Calculated properties

Calculations on a neutral Se-on-Bi antisite (next to 6 Se) in laitakarite (Bi4Se3) (R-3m) (28-atom supercell, Se-rich conditions) with PBE+D3 (remark: doubtful: it includes the strain energy of another functional's geometry) yield a defect formation enthalpy ΔHf of 1.0 eV. With PBEsol, we obtain for a neutral Si vacancy in Sr5Si2Se (P4/mmm) (32-atom cell, from the pure elements) a defect formation enthalpy ΔHf of 0.5 eV. Calculations on a neutral Ir vacancy in orthorhombic IrMoO5 (Amm2) (28-atom host supercell, chemical potentials taken from the elemental phases) with PBEsol yield a defect formation enthalpy ΔHf of 2.2 eV. With PET-OMAD-S (machine-learned potential), we obtain for a neutral W vacancy in orthorhombic ordered W0.5Mo0.5C (Pmm2) (32-atom host supercell, chemical potentials taken from the elemental phases) a defect formation enthalpy ΔHf of 5.2 eV. With MACE-MPA-0 (machine-learned potential), we obtain for a neutral O vacancy (site 2 of 8) in monoclinic Mg2CdZnO4 (Cm) (32-atom host supercell, chemical potentials taken from the elemental phases) a defect formation enthalpy ΔHf of 4.4 eV. With PBEsol, we obtain for a neutral As vacancy in rhombohedral GaInAsSb (R3m) (28-atom host supercell, chemical potentials taken from the elemental phases) (remark: doubtful: it includes the strain energy of another functional's geometry) a defect formation enthalpy ΔHf of 2.7 eV. With LDA, we obtain for a neutral Ge vacancy (site 1 of 7) in trigonal ordered Ge0.875Si0.125 (P3m1) (32-atom supercell, Si-rich conditions) (remark: doubtful: it includes the strain energy of another functional's geometry) a defect formation enthalpy ΔHf of 2.7 eV. With PBE+D3(BJ), we obtain for a neutral S vacancy (site 2 of 8) in trigonal HfTiSn2S8 (P3m1) (36-atom host supercell, chemical potentials taken from the elemental phases) a defect formation enthalpy ΔHf of 1.8 eV.